## K2Tl3NpS6 (space group C2/m)
r2SCAN+rVV10 shifted to the HSE06 gap results
refractive index at long wavelengths: 2.70
electronic permittivity: 7.28
refractive index at 589 nm: 3.42
birefringence at long wavelengths: 0.371
birefringence at 589 nm: 0.873
onset of direct absorption at 1 per μm: 2.17 eV

## Cs2Sc2TiSe6 (space group C2/m)
r2SCAN+rVV10 shifted to the HSE06 gap results
refractive index at long wavelengths: 2.62
electronic permittivity: 6.87
refractive index at 589 nm: 2.93
birefringence at long wavelengths: 0.346
birefringence at 589 nm: 0.408
onset of direct absorption at 1 per μm: 1.77 eV

## Cs2TiF7 (space group C2/c)
r2SCAN shifted to the HSE06 gap results
refractive index at long wavelengths: 1.75
electronic permittivity: 3.07
refractive index at 589 nm: 2.64
birefringence at long wavelengths: 0.413
birefringence at 589 nm: 2.325
onset of direct absorption at 1 per μm: 2.01 eV

## Ra2H2Te (space group I4/mmm)
r2SCAN+rVV10 shifted to the HSE06 gap results
refractive index at long wavelengths: 2.24
electronic permittivity: 5.03
refractive index at 589 nm: 2.39
birefringence at long wavelengths: 0.003
birefringence at 589 nm: 0.030
onset of direct absorption at 1 per μm: 2.74 eV

## Sr3ZnRu2O9 (space group P-3m1)
r2SCAN shifted to the HSE06 gap results
refractive index at long wavelengths: 2.50
electronic permittivity: 6.23
refractive index at 589 nm: 2.75
birefringence at long wavelengths: 0.028
birefringence at 589 nm: 0.064
onset of direct absorption at 1 per μm: 2.86 eV

## SrAl2Cm2O7 (space group I4/mmm)
r2SCAN shifted to the HSE06 gap results
refractive index at long wavelengths: 1.99
electronic permittivity: 3.98
refractive index at 589 nm: 2.03
birefringence at long wavelengths: 0.012
birefringence at 589 nm: 0.010
Abbe number: 47

## AgGaGe2O6 (space group C2/c)
r2SCAN shifted to the HSE06 gap results
refractive index at long wavelengths: 1.76
electronic permittivity: 3.11
refractive index at 589 nm: 1.79
birefringence at long wavelengths: 0.038
birefringence at 589 nm: 0.038
Abbe number: 34

## α-Fe2O(PO4)
r2SCAN+U shifted to the HSE06 gap results
refractive index at long wavelengths: 1.96
electronic permittivity: 3.86
refractive index at 589 nm: 2.19
birefringence at long wavelengths: 0.123
birefringence at 589 nm: 0.443
onset of direct absorption at 1 per μm: 2.01 eV

## Cs3CaMg2Br9 (space group P-3m1)
r2SCAN+rVV10 shifted to the HSE06 gap results
refractive index at long wavelengths: 1.80
electronic permittivity: 3.23
refractive index at 589 nm: 1.83
birefringence at long wavelengths: 0.000
birefringence at 589 nm: 0.000
Abbe number: 35

## Li2CaPbCl6 (space group R3)
r2SCAN shifted to the HSE06 gap results
refractive index at long wavelengths: 1.82
electronic permittivity: 3.32
refractive index at 589 nm: 1.86
birefringence at long wavelengths: 0.025
birefringence at 589 nm: 0.027
Abbe number: 30

## HgTcF6 (space group C2/m)
r2SCAN+rVV10 shifted to the HSE06 gap results
refractive index at long wavelengths: 1.74
electronic permittivity: 3.03
refractive index at 589 nm: 1.78
birefringence at long wavelengths: 0.166
birefringence at 589 nm: 0.196
Abbe number: 26

## Ba4B2ON4 (space group Cmce)
r2SCAN shifted to the HSE06 gap results
refractive index at long wavelengths: 2.04
electronic permittivity: 4.16
refractive index at 589 nm: 2.10
birefringence at long wavelengths: 0.056
birefringence at 589 nm: 0.062
Abbe number: 23

## C34H32N2S2 (space group P-1)
r2SCAN+rVV10 shifted to the HSE06 gap results
refractive index at long wavelengths: 2.05
electronic permittivity: 4.21
refractive index at 589 nm: 2.51
birefringence at long wavelengths: 1.003
birefringence at 589 nm: 1.920
onset of direct absorption at 1 per μm: 2.45 eV

## Ca2ErPaSb4 (space group P2/m)
r2SCAN+rVV10 shifted to the HSE06 gap results
refractive index at long wavelengths: 4.08
electronic permittivity: 16.7
refractive index at 589 nm: 3.44
birefringence at long wavelengths: 0.357
birefringence at 589 nm: 0.286
onset of direct absorption at 1 per μm: 0.68 eV

## K8Bi2Te (space group Immm)
r2SCAN+rVV10 shifted to the HSE06 gap results
refractive index at long wavelengths: 2.53
electronic permittivity: 6.38
refractive index at 589 nm: 3.00
birefringence at long wavelengths: 0.020
birefringence at 589 nm: 0.216
onset of direct absorption at 1 per μm: 0.98 eV

## C3H9F6N3O2V2 (space group P2221)
r2SCAN+U+rVV10 shifted to the HSE06 gap results
refractive index at long wavelengths: 1.60
electronic permittivity: 2.56
refractive index at 589 nm: 1.62
birefringence at long wavelengths: 0.192
birefringence at 589 nm: 0.204
Abbe number: 47